First-principles data

## LiCoAs (P4/nmm, #129)
r²SCAN results
reflectivity at 450 nm: 38 %
reflectivity at 550 nm: 44 %
reflectivity at 633 nm: 44 %
reflectivity at 650 nm: 44 %

## InBi3 (C222)
r²SCAN+rVV10 results
reflectivity at 450 nm: 80 %
reflectivity at 550 nm: 83 %
reflectivity at 633 nm: 85 %
reflectivity at 650 nm: 85 %

## V3Sn (Cmcm, #63)
r²SCAN results
reflectivity at 450 nm: 51 %
reflectivity at 550 nm: 53 %
reflectivity at 633 nm: 53 %
reflectivity at 650 nm: 53 %

## HfCuAgZn (F-43m, #216)
r²SCAN results
reflectivity at 450 nm: 36 %
reflectivity at 550 nm: 39 %
reflectivity at 633 nm: 59 %
reflectivity at 650 nm: 60 %

## Sr2Cu4AuSb3 (P-4m2)
r²SCAN results
reflectivity at 450 nm: 44 %
reflectivity at 550 nm: 41 %
reflectivity at 633 nm: 49 %
reflectivity at 650 nm: 49 %

## Sc5PdIn4 (P4/mmm, #123)
r²SCAN results
reflectivity at 450 nm: 49 %
reflectivity at 550 nm: 48 %
reflectivity at 633 nm: 46 %
reflectivity at 650 nm: 47 %

## LaY2Pd2AgIn3 (Amm2, #38)
r²SCAN results
reflectivity at 450 nm: 52 %
reflectivity at 550 nm: 52 %
reflectivity at 633 nm: 54 %
reflectivity at 650 nm: 54 %

## Sc2OsRh (Fm-3m)
r²SCAN results
reflectivity at 450 nm: 39 %
reflectivity at 550 nm: 34 %
reflectivity at 633 nm: 56 %
reflectivity at 650 nm: 59 %

## TaV3C (Pnma)
r²SCAN results
reflectivity at 450 nm: 51 %
reflectivity at 550 nm: 53 %
reflectivity at 633 nm: 56 %
reflectivity at 650 nm: 57 %

## Pt2As (C2/m, #12)
r²SCAN results
reflectivity at 450 nm: 52 %
reflectivity at 550 nm: 53 %
reflectivity at 633 nm: 59 %
reflectivity at 650 nm: 60 %

## MgZr5Rh6 (Immm)
r²SCAN results
reflectivity at 450 nm: 40 %
reflectivity at 550 nm: 40 %
reflectivity at 633 nm: 44 %
reflectivity at 650 nm: 46 %

## famatinite-type Cu3AsSe4
r²SCAN results
reflectivity at 450 nm: 34 %
reflectivity at 550 nm: 34 %
reflectivity at 633 nm: 33 %
reflectivity at 650 nm: 33 %

## Nb12ZnSn3 (Pmmm, #47)
r²SCAN results
reflectivity at 450 nm: 55 %
reflectivity at 550 nm: 56 %
reflectivity at 633 nm: 60 %
reflectivity at 650 nm: 60 %

## ThPb (I41/amd, #141)
r²SCAN results
reflectivity at 450 nm: 58 %
reflectivity at 550 nm: 59 %
reflectivity at 633 nm: 58 %
reflectivity at 650 nm: 58 %

## IrGa (C2/m, #12)
r²SCAN results
reflectivity at 450 nm: 44 %
reflectivity at 550 nm: 50 %
reflectivity at 633 nm: 55 %
reflectivity at 650 nm: 55 %

## Sr2RhIrSn4 (Amm2)
r²SCAN results
reflectivity at 450 nm: 41 %
reflectivity at 550 nm: 41 %
reflectivity at 633 nm: 44 %
reflectivity at 650 nm: 45 %